WC run on anatase-type ZrO2 (space group I41/amd) (remark: doubtful: it includes the strain energy of another functional's geometry) finished: E − E_fluorite = 8.41 meV atom⁻¹